| Compound | Case | Theory | Remark | Result |
|---|---|---|---|---|
| NH₂/NH-terminated β-Si₃N₄(0001) (6.0 NH₂/nm², 6.0 NH/nm²) | etch step (*N)2(*NH)SiF + HF(g) → (*N)2SiF2···*NH2 (HF adding across the Si-N back bond (to *NH); biaxially strained by +2%), 1.56 nm² surface cell | rev-vdW-DF2//r2SCAN+rVV10 | not checked against measurements | reactant adsorption energy (negative if bound) -0.76 eV |
| hydroxylated bixbyite In2O3(111), with 3.4 bridging OH per nm² | reaction OH* + EtOH → OEt* + H2O (surface group's replacement), 1.78 nm² cell | RPBE//r2SCAN+rVV10 | not checked against measurements | adsorption energy before reaction (negative if bound) -0.36 eV; ΔE_rxn from the separated reactants to the separated products 0.22 eV; energy of reaction from isolated reactants to adsorbed products, before any product desorbs -0.19 eV; energy needed to release the adsorbed product into the gas phase 0.41 eV |
| bare GaAs(110) | reaction H2S → SH* + H* (dissociative adsorption), 1.35 nm² cell | ωB97M-V//r2SCAN+rVV10 | not checked against measurements | adsorption energy before reaction (negative if bound) -0.76 eV; reaction energy relative to the separated reactants -0.94 eV |
| hydroxylated monoclinic HfO2(-111), with 2.3 terminal OH and 2.3 bridging OH per nm² | reaction O-H* + SiBr4 → O-SiBr3* + HBr (first ligand exchange), 1.31 nm² cell | r2SCAN+rVV10 | not checked against measurements | reactant adsorption energy (negative if bound) -1.69 eV; E_rxn at the preferred site among those considered (non-interacting reactants to non-interacting products) -1.33 eV; E(adsorbed products before desorption) − E(separated reactants) -0.94 eV |
| Si(110) surface with each topmost Si atom bonded to one H atom | etch step (*Si)(*SiH)2SiCl + HF(g) → (*Si)(*SiH)SiClF + *SiH2 (HF breaking the Si-Si chain bond), 1.25 nm² surface cell | RPBE//r2SCAN+rVV10 | not checked against measurements | reactant adsorption energy (negative if bound) -0.07 eV; reaction energy from separated reactants to product 0.79 eV |
| SiO₂(101) surface in the α-cristobalite phase with a silanol number of 4.9 OH/nm² (single silanols) | etch step (*CH2)2(*O)SiF + H(g) → (*CH2)2SiF• + *OH (H• breaking the Si-O back bond, from the O side; CH2 in place of two of the site's O neighbours), 1.63 nm² surface cell | HSE06-D3(BJ)//r2SCAN+rVV10 | not checked against measurements | reactant adsorption energy (negative if bound) -0.05 eV; reaction energy from separated reactants to product 1.15 eV; E(product) − E(separated reactants) at the best site found 0.87 eV |
| (110) surface of diamond covered with hydrogen except at the reaction site | reaction H(g) + NH2* → NH* + H2(g) (abstraction by a radical) at a surface C atom, adjacent C-H group, surface supercell of 1.07 nm² | HSE06-D3(BJ)//r2SCAN+rVV10 | not checked against measurements | adsorption energy before reaction (negative if bound) -0.02 eV; ΔE_rxn from the separated reactants to the separated products -0.31 eV; energy of reaction from isolated reactants to adsorbed products, before any product desorbs -0.39 eV; energy needed to release the adsorbed product into the gas phase 0.07 eV |
| otherwise clean AlN(10-10) | reaction B(C2H5)3(g) + NH2* → NH(B(C2H5)2)* + C2H6(g) (exchange with a surface group; the two bonds swap partners) at a surface Al atom, a neighbouring N bears H, 1.23 nm² cell | rev-vdW-DF2//r2SCAN+rVV10 | not checked against measurements | reactant adsorption energy (negative if bound) -1.76 eV; ΔE_rxn (separated reactants → separated products) -1.74 eV; E(adsorbed products before desorption) − E(separated reactants) -2.18 eV; energy change on desorption of the product molecule (adsorbed → gas) 0.44 eV |
| hydroxylated rutile SnO₂ (110) surface with terminal and bridging OH densities of 4.7 and 4.7 nm⁻² respectively | reaction O-H* + InMe3 → O-InMe2* + CH4 (first ligand exchange), 1.29 nm² surface cell | rev-vdW-DF2//r2SCAN+rVV10 | not checked against measurements; sensitive to the slab's thickness | adsorption energy before reaction (negative if bound) -0.68 eV |
| fluorinated m-ZrO₂(1̄11) with 18.0 F/nm² | ligand transfer F* + NbCl5 → Cl* + NbFCl4, which hands Cl to a top Zr atom (originally bonded to 5 F and 3 O), 1.33 nm² surface cell | ωB97M-V//r2SCAN+rVV10 | not checked against measurements; the starting site has a lower form; the surface is metastable, as it has a lower form | adsorption energy before reaction (negative if bound) -0.88 eV; energy of reaction from the isolated reactants to the adsorbed products, without desorption -0.46 eV; ΔE (separated reactants → separated products, most stable surface structure found) 0.12 eV |
| Ge(100)(2×1) with two F atoms per dimer (one on each Ge) | etch step (*Ge)2(*GeF)GeF + H2O(g) → (*Ge)2(*GeF)Ge(OH) + HF(g) (H2O replacing F), 1.28 nm² surface cell | HSE06-D3(BJ)//r2SCAN+rVV10 | not checked against measurements | reactant adsorption energy (negative if bound) -0.63 eV; ΔE (separated reactants → separated products) 0.11 eV; ΔE_rxn from isolated reactants to adsorbed products (before desorption) -0.42 eV; energy required to desorb the volatile reaction product 0.53 eV |
| LaF₃(0001) slab | ligand transfer F* + SiFCl3 → Cl* + SiF2Cl2, which hands Cl to a top La atom (originally bonded to 9 F), 1.33 nm² surface cell | HSE06-D3(BJ)//r2SCAN+rVV10 | not checked against measurements; other bonds change too | adsorption energy before reaction (negative if bound) -0.85 eV; ΔE_rxn (separated reactants → separated products) -0.76 eV; energy of reaction from the isolated reactants to the adsorbed products, without desorption -1.26 eV; energy of the desorbed gaseous product relative to its adsorbed state 0.50 eV |
| fluorinated wz-ZnO(101̄0), 11.9 F nm⁻² | ligand transfer F* + CH3OH → OCH3* + HF, which hands OCH3 to a top Zn atom (originally bonded to 4 F and 1 O), 1.34 nm² surface cell | HSE06-D3(BJ)//r2SCAN+rVV10 | not checked against measurements; the surface is metastable, as it has a lower form | adsorption energy before reaction (negative if bound) -0.82 eV; ΔE_rxn (separated reactants → separated products) -0.06 eV; energy of reaction from the isolated reactants to the adsorbed products, without desorption -0.35 eV; energy of the desorbed gaseous product relative to its adsorbed state 0.29 eV |
| GaF3(01-12) at its fivefold site | ligand transfer F* + SiCl4 → Cl* + SiFCl3, which hands Cl to a top Ga atom (originally bonded to 5 F; already with 1 Cl in place of as many F), 2.01 nm² cell | ωB97M-V//r2SCAN+rVV10 | not checked against measurements | adsorption energy before reaction (negative if bound) -0.59 eV |
| clean gold (111) surface | reaction H2O → OH* + H* (dissociative adsorption), 1.16 nm² surface cell | r2SCAN+rVV10 | not checked against measurements | adsorption energy before reaction (negative if bound) -0.33 eV; reaction energy relative to the separated reactants 1.25 eV; E(product, best site found) − E(separated reactants) 0.98 eV |
| H-covered GaN(0001)-2×2 with N adatoms | reaction Mg(C5H5)2(g) + H* → MgC5H5* + C5H6(g) (exchange with a surface group; the molecule's C atom bonds to the surface group's H atom, and the rest of the molecule stays on the surface) at a surface N adatom, 1.05 nm² cell | r2SCAN+rVV10 | not checked against measurements; a bond of the adsorbed molecule has already changed | adsorption energy before reaction (negative if bound) -1.02 eV |
| TiN(111), with a full layer of NH in the places of the next N | reaction N-H* + AlCl3 → N-AlCl2* + HCl (first ligand exchange), 0.93 nm² cell | rev-vdW-DF2//r2SCAN+rVV10 | not checked against measurements | adsorption energy before reaction (negative if bound) -1.84 eV; ΔE_rxn from the separated reactants to the separated products -0.77 eV; energy of reaction from isolated reactants to adsorbed products, before any product desorbs -1.18 eV; energy needed to release the adsorbed product into the gas phase 0.41 eV |
| fluorine-passivated β-Ga₂O₃(010) with 11.6 fluorine atoms per nm² | ligand transfer F* + AlCl(CH3)2 → CH3* + AlFCl(CH3), which hands CH3 to a top Ga atom (originally bonded to 3 F and 2 O; already with 2 CH3 in place of as many F; already 2.8 Å from its original site), 1.37 nm² surface cell | HSE06-D3(BJ)//r2SCAN+rVV10 | not checked against measurements; the surface is metastable, as it has a lower form | adsorption energy before reaction (negative if bound) -1.89 eV |
| clean nickel (111) surface | reaction NH3 → NH2* + H* (dissociative adsorption), 0.83 nm² surface cell | r2SCAN+rVV10 | not checked against measurements | adsorption energy before reaction (negative if bound) -1.05 eV; reaction energy relative to the separated reactants -1.06 eV |
| amorphous InGaZnO4 with 6.9 OH per nm² | reaction O-H* + SiH2I2 → O-SiH2I* + HI (first ligand exchange), 1.16 nm² cell | HSE06-D3(BJ)//r2SCAN+rVV10 | not checked against measurements; one patch of a glass that a learned potential made | reactant adsorption energy (negative if bound) -1.34 eV; ΔE_rxn (separated reactants → separated products) -0.79 eV; E(adsorbed products before desorption) − E(separated reactants) -1.41 eV; energy change on desorption of the product molecule (adsorbed → gas) 0.62 eV |
| H-terminated Si₀.₅Ge₀.₅(100)-(2×1) with one H per dimer atom | etch step (*Ge)2(*SiH)Ge• + CCl4(g) → (*Ge)2(*SiH)GeCl + CCl3(g) (the dangling bond taking Cl from CCl4), 1.22 nm² surface cell | r2SCAN+rVV10 | not checked against measurements; one random arrangement of the alloy | reactant adsorption energy (negative if bound) -0.32 eV; ΔE (separated reactants → separated products) -0.99 eV; ΔE_rxn from isolated reactants to adsorbed products (before desorption) -1.22 eV; energy required to desorb the volatile reaction product 0.23 eV |
| clean GaSb (110) facet | reaction H2Se(g) → SeH* + H* (dissociative adsorption; SeH goes to the Ga atom and H to the Sb atom) at two bonded surface atoms (bare Ga and bare Sb), 1.58 nm² surface cell | rev-vdW-DF2//r2SCAN+rVV10 | not checked against measurements | adsorption energy before reaction (negative if bound) -0.71 eV; reaction energy relative to the separated reactants -0.79 eV |